a single Sn adatom on monolayer h-BN by r2SCAN+rVV10 => dTS(ad–B), shortest, lowest-barrier hop 3.15 Å, vertical distance above the clean surface's outermost atom at the saddle of the minimum-barrier hop 3.01 Å, atoms-in-molecules (AIM) charge at the saddle point of the minimum-barrier hop 0.02 e, abs(ms) of the adatom from Hirshfeld partitioning, saddle point of the lowest-barrier hop 1.78 μ_B